Crystal; Symmetry; Case; Method; Remark; Result
YGe2NbO6 (010); Amm2; 6.2 Å film; HSE06; -; CBM depth below vacuum 3.0 eV
GaInTe5; Cmc21; -; TPSSh; doubtful: it includes the strain energy of another functional's geometry; enthalpy of mixing ΔH_mix from the Cmc21 end members Ga2Te5 and In2Te5 1.116 meV/atom
AgLi2AsS4 (100); I-42m; 8.3 Å film; HSE06; -; E_surf 0.5 J/m2
VPt4SSe9; P3m1; neutral Pt vacancy (site 2 of 4), 45-atom cell, from the pure elements; rVV10; -; E_form 3.0 eV
Pt2TiZrSi2; Pmc21; copper dopant on a platinum site (next to 2 Pt, 4 Si, 4 Ti and 2 Zr), 1 in 8; HSE06; -; substitutional energy 2.0 eV
Cu2HgGeSSe3; Cm; -; GGA-PBEsol; -; average volume per atom 22 Å³/atom
WSnS4; -; sheet; r²SCAN; -; "cell parameter a 3.376 Å; cell parameter along the b axis 6.272 Å; thickness between the outermost atoms 3.109 Å"
Ir5TiMg2B2; P4/mbm; copper dopant on an iridium site (4-fold site), 1 in 20; PET-MAD-S 1.6 (machine-learned potential); -; substitutional energy 1.1 eV
Ga3Pt4Sr2As; C222; -; GGA-PBEsol; doubtful: the cells may differ in a second way, such as a distortion that only some of them made, so their differences needn't come from the stated change; D(E) averaged from about 0.4 eV below to about 0.4 eV above E_F 0.397 states/eV per atom
MoSrF6; C2; -; vdW-DF-cx; -; largest local magnetic moment (spin contribution) 1.627 Bohr magnetons
Mo2WV2 (0001); R-3m; 8.9 Å film; GGA-PBEsol; -; D(E) averaged from about 0.2 eV below to about 0.2 eV above E_F 0.926 states/eV per atom
Rb3TaS2Se2; Fmm2; neutral Xe interstitial, 32-atom cell; r²SCAN; -; maximum atomic displacement in the host lattice 1.093 Å
cerium bromide (10-10); P63/m; 13.8 Å film; HSE06; -; largest local magnetic moment (spin contribution) 0.991 Bohr magnetons
Ga5MgO8; F-43m; -; MACE-MPA-0 (machine-learned potential); -; bulk elastic modulus 141 GPa
CaSr4S5 (100); I4/mmm; 8.4 Å film; HISS; -; calculated lowest direct band-gap energy E_dir 3.458 eV
Zn4CdMgO6; C2/m; -; GGA-PBEsol; without LO-TO splitting; highest optical phonon frequency at Γ 539 1/cm
Hg3MgSeTe3 (11-20); R3m; 4.5 Å film; HISS; -; calculated lowest direct band-gap energy E_dir 2.480 eV
CaIrO3-type magnesium metagermanate; -; cobalt dopant on a germanium site, 1 in 6; SOGGA11; -; substitutional energy 2.4 eV
LaNb2O6; C2/m; (110) surface, 7.3 Å film; GGA-PBEsol; -; CBM depth below vacuum 3.4 eV
CrCo5; Cm; (010) surface, 7.4 Å film; GGA-PBEsol; doubtful: the cells may be in different spin or electronic states, so their differences needn't come from the stated change; E_surf 3.2 J/m2
sodium hexafluorotitanate; P-31m; neutral fluorine monovacancy, 27-atom cell, from the pure elements; r²SCAN+D3(BJ)-ATM; -; E_form 5.6 eV
Sn2GeSi9; Pmm2; neutral silicon monovacancy (site 5 of 9), 48-atom cell, from the pure elements; r²SCAN; -; E_form 3.3 eV
Ga3AlBAs5; Cm; -; r²SCAN+D3(BJ); -; average volume per atom 20 Å³/atom
Ga4SiGeTe2; I-4; -; GGA-PBEsol; -; "hole effective mass (harmonic mean over directions) 0.090 mₑ; G_VRH 30.61 GPa; Hill Young's modulus E_H 77.38 GPa; frequency of the highest optical mode at Γ in the computed cell 387.4 1/cm; enthalpy of mixing ΔH_mix from the I-42d end members Ga2GeTe and Ga2SiTe 0.379 meV/atom; Poisson's ratio (Hill) 0.264"
Al11Co7Ge; P1; close pair; vdW-DF2; -; D(E) averaged from about 0.4 eV below to about 0.4 eV above E_F 0.517 states/eV per atom
half-Heusler RhZrSb; -; -; HSE06; -; "longitudinal wave speed c_L in a polycrystal 5.447 km s⁻¹; S-wave velocity of the polycrystalline material 2.938 km s⁻¹; θ_D from the mean sound velocity 356.9 K"
TiZrHf2Se8; C2/m; sheet, 2 layers; HSE06+D3; -; ionisation energy 5.9 eV
CdMg2Se2Te; Cm; zinc dopant on a cadmium site, 1 in 6; GGA-PBEsol; -; substitutional energy 0.0 eV
In2TeSe; P-3m1; sheet, 2 layers; rMS-RPBEl; -; ionisation energy 5.4 eV
Cr2YSrO8; I-4m2; manganese dopant on a chromium site (site 2 of 2), 1 in 6; r²SCAN; -; "D(E) averaged from about 0.4 eV below to about 0.4 eV above E_F 0.315 states/eV per atom; spin polarisation in the vicinity of the Fermi level 87.98 %; total magnetization of the cell 4 Bohr magnetons; largest local magnetic moment (spin contribution) 1.541 Bohr magnetons"
CoIr3; Imm2; -; r²SCAN; -; "D(E) averaged from about 0.2 eV below to about 0.2 eV above E_F 0.751 states/eV per atom; average v_F 4.617 10⁵ m/s; spin polarisation in the vicinity of the Fermi level -25.67 %; largest local magnetic moment (spin contribution) 2.156 Bohr magnetons"
Cu6Pt2Mn; C2/m; -; LDA; not the ground state; "D(E) averaged from about 0.2 eV below to about 0.2 eV above E_F 0.372 states/eV per atom; spin polarisation in the vicinity of the Fermi level -5.00 %; largest local magnetic moment (spin contribution) 3.453 Bohr magnetons"